Calculations on NiCl(OH) → Ni(OH) + Cl (gas phase) with r2SCAN-D4//ωB97X-D3(BJ) (remark: not checked against measurements) yield a bond dissociation energy at 0 K of 4.47 eV.
Calculations on the gas-phase dissociation GeCl3(OSiMe3) → GeCl3 + OSiMe3 with ωB97M-V//ωB97X-D3(BJ) (remark: not checked against measurements) yield a bond dissociation energy at 0 K of 4.39 eV.
Calculations on InF(OH)₂ → In(OH)₂ + F (gas phase) with ωB97M-V//ωB97X-D3(BJ) (remark: not checked against measurements) yield a bond dissociation energy at 0 K of 4.60 eV.
Calculations on the dissociation of gaseous AsS into As and S atoms with B2GP-PLYP-D3(BJ)//ωB97X-D3(BJ) (remark: not checked against measurements) yield a bond dissociation energy at 0 K of 3.92 eV.
Calculations on the dissociation of gaseous PH₂(SH) into PH₂ and SH with r2SCAN-D4//ωB97X-D3(BJ) (remark: not checked against measurements) yield a bond dissociation energy at 0 K of 2.70 eV.
With B2GP-PLYP-D3(BJ)//ωB97X-D3(BJ), we obtain for the dissociation of gaseous Si(SiH₃)Cl₃ into SiCl₃ and SiH₃ (remark: not checked against measurements) a bond dissociation energy at 0 K of 3.28 eV.
Calculations on the gas-phase dissociation Mo(NtBu)Me2 → MoMe2 + NtBu with r2SCAN-D4//ωB97X-D3(BJ) (remark: not checked against measurements) yield a bond dissociation energy at 0 K of 4.34 eV.
With B2GP-PLYP-D3(BJ)//ωB97X-D3(BJ), we obtain for the gas-phase dissociation W(iPr)Cl5 → W(iPr)Cl4 + Cl (remark: not checked against measurements) a bond dissociation energy at 0 K of 2.11 eV.
With B2GP-PLYP-D3(BJ)//ωB97X-D3(BJ), we obtain for the dissociation of gaseous AcOH into CH₃CO and OH (parent molecule: acetic acid) (remark: not checked against measurements) a bond dissociation energy at 0 K of 4.56 eV.
With r2SCAN-D4//ωB97X-D3(BJ), we obtain for the gas-phase dissociation RhCl(CO)2 → RhCl(CO) + CO (remark: not checked against measurements; a ground state's spin is unsure) a bond dissociation energy at 0 K of 2.21 eV.
With PBE0-D3(BJ)//ωB97X-D3(BJ), we obtain for the gas-phase dissociation CrOCl → CrCl + O (remark: not checked against measurements) a bond dissociation energy at 0 K of 4.62 eV.
With PBE0-D3(BJ)//ωB97X-D3(BJ), we obtain for SiH₃ → SiH₂ + H (gas phase) (remark: not checked against measurements) a bond dissociation energy at 0 K of 3.03 eV.
Calculations on the dissociation of gaseous AlCl₂(NCO) into AlCl₂ and NCO with CCSD(T)//ωB97X-D3(BJ) (remark: not checked against measurements) yield a bond dissociation energy at 0 K of 5.22 eV.
Calculations on the dissociation of gaseous NbF₅(C₂H₄) into NbF₅ and C₂H₄ with r2SCAN-D4//ωB97X-D3(BJ) (remark: not checked against measurements) yield a bond dissociation energy at 0 K of 0.36 eV.
With B2GP-PLYP-D3(BJ)//ωB97X-D3(BJ), we obtain for the gas-phase dissociation CH2ClCH2Cl → CH2ClCH2 + Cl (parent molecule: 1,2-dichloroethane) (remark: not checked against measurements) a bond dissociation energy at 0 K of 3.45 eV.
With ωB97M-V//ωB97X-D3(BJ), we obtain for the gas-phase dissociation AsHMe2 → AsMe2 + H (remark: not checked against measurements) a bond dissociation energy at 0 K of 3.03 eV.
Calculations on the gas-phase dissociation Mo(NtBu)(NMe2)2 → Mo(NMe2)2 + NtBu with B2GP-PLYP-D3(BJ)//ωB97X-D3(BJ) (remark: not checked against measurements; a ground state's spin is unsure) yield a bond dissociation energy at 0 K of 5.19 eV.
Calculations on NFBr₂ → NFBr + Br (gas phase) with ωB97M-V//ωB97X-D3(BJ) (remark: not checked against measurements) yield a bond dissociation energy at 0 K of 1.07 eV.
Calculations on SnOF₂ → SnF₂ + O (gas phase) with CCSD(T)//ωB97X-D3(BJ) (remark: not checked against measurements) yield a bond dissociation energy at 0 K of 2.01 eV.
With CCSD(T)//ωB97X-D3(BJ), we obtain for the gas-phase dissociation InMeI2 → InMeI + I (remark: not checked against measurements) a bond dissociation energy at 0 K of 2.80 eV.
With CCSD(T)//ωB97X-D3(BJ), we obtain for the gas-phase dissociation GaClI2 → GaClI + I (remark: not checked against measurements) a bond dissociation energy at 0 K of 2.83 eV.
Calculations on the dissociation of gaseous MoO(NH₂) into MoO and NH₂ with PBE0-D3(BJ)//ωB97X-D3(BJ) (remark: not checked against measurements) yield a bond dissociation energy at 0 K of 3.91 eV.
Calculations on B₂Br₄ → BBr₂BBr + Br (gas phase) (parent molecule: diboron tetrabromide) with CCSD(T)//ωB97X-D3(BJ) (remark: not checked against measurements) yield a bond dissociation energy at 0 K of 3.91 eV.
Calculations on the gas-phase dissociation Rh(acac)(C2H4) → Rh(C2H4) + acac (acac: acetylacetonato) with B2GP-PLYP-D3(BJ)//ωB97X-D3(BJ) (remark: not checked against measurements) yield a bond dissociation energy at 0 K of 3.54 eV.
Calculations on the gas-phase dissociation Ta(SiMe3)F4 → TaF4 + SiMe3 with PBE0-D3(BJ)//ωB97X-D3(BJ) (remark: not checked against measurements) yield a bond dissociation energy at 0 K of 2.47 eV.
Calculations on the gas-phase dissociation AsH2(OSiMe3) → AsH(OSiMe3) + H with r2SCAN-D4//ωB97X-D3(BJ) (remark: not checked against measurements) yield a bond dissociation energy at 0 K of 2.83 eV.
Calculations on the dissociation of gaseous ScH₂(OH) into ScH₂ and OH with ωB97M-V//ωB97X-D3(BJ) (remark: not checked against measurements) yield a bond dissociation energy at 0 K of 5.56 eV.
With r2SCAN-D4//ωB97X-D3(BJ), we obtain for the gas-phase dissociation Os(OH)4 → Os(OH)3 + OH (remark: not checked against measurements; a ground state's spin is unsure) a bond dissociation energy at 0 K of 3.30 eV.
Calculations on the dissociation of gaseous FeBr(CO)₃ into FeBr(CO)₂ and CO with B2GP-PLYP-D3(BJ)//ωB97X-D3(BJ) (remark: not checked against measurements; a ground state's spin is unsure; spin-contaminated) yield a bond dissociation energy at 0 K of 1.48 eV.
With PBE0-D3(BJ)//ωB97X-D3(BJ), we obtain for the gas-phase dissociation AlMe(O2CH) → AlMe + O2CH (remark: not checked against measurements) a bond dissociation energy at 0 K of 4.17 eV.
Calculations on the dissociation of gaseous NbO₂(OH) into NbO₂ and OH with PBE0-D3(BJ)//ωB97X-D3(BJ) (remark: not checked against measurements) yield a bond dissociation energy at 0 K of 4.81 eV.
Calculations on the gas-phase dissociation LaOF → LaF + O with CCSD(T)//ωB97X-D3(BJ) (remark: not checked against measurements) yield a bond dissociation energy at 0 K of 7.34 eV.